Simulation summary

Compound, Symmetry, Case, Method, Remark, Result
Nb₂PtNi, P4/mmm, "Pd_Ni center, 1-in-8 replacement", HSE, -, energy of substitution -0.49 eV
BiSF, P3m1, -, HSE12, -, calculated band gap Eg 2.36 eV
BiSb11Te12, C2/m, far pair, rVV10, -, E_int of the pair (< 0 for attraction) -0.002 eV
Zr3ZnN, Cmcm, -, BEEF-vdW, -, DOS within ~0.4 eV of EF 0.683 states/eV per atom
TiTaC₂, I4₁/amd, "O_C center, 1-in-16 replacement", LDA, doubtful: it includes the strain energy of another functional's geometry, energy of substitution -3.96 eV
corundum-type V2O3, R-3c, "P substituting for O, 1 in 24", r²SCAN, doubtful, maximum local spin moment 1.598 Bohr magnetons
La₂Zn₂Al₃, Cmcm, -, r²SCAN+SOC, -, enthalpy of formation -0.44 eV/atom
LaPdGa₂Si (100), Imm2, slab thickness = 8.4 Å, v2-sregTM, -, DOS within ~0.2 eV of EF 0.478 states/eV per atom